DFT results

tetragonal Gd1 In2 Ni9 in #127; DFT (r2SCAN); bulk modulus: 155 GPa
tetragonal Ba4 In2 S5 Te2 in #127; r2SCAN+rVV10; bulk modulus: 39 GPa
PrAsO3 in P21/c; r2SCAN+rVV10; bulk modulus: 92 GPa
monoclinic As2 Ba2 Ge1 in #14; r2SCAN+rVV10; bulk modulus: 39 GPa
monoclinic Co2 La4 Sn5 in #12; DFT (r2SCAN); bulk modulus: 61 GPa
monoclinic Au2 Cd1 Ge1 S2 Se2 in #5; r2SCAN+rVV10; bulk modulus: 42 GPa
monoclinic C1 La1 O1 in #12; DFT (r2SCAN); bulk modulus: 92 GPa
AgZn2AlO4 in I-42m; DFT (r2SCAN); bulk modulus: 140 GPa
Bi7MnV8O32 in P1; DFT (r2SCAN); bulk modulus: 70 GPa
monoclinic Bi7 Cu16 Mn1 O32 in #5; r2SCAN+U; bulk modulus: 140 GPa
chalcopyrite-type LiPN$_{2}$; r2SCAN+rVV10; bulk modulus: 148 GPa
orthorhombic In1 Rh2 Y2 in #71; DFT (r2SCAN); bulk modulus: 109 GPa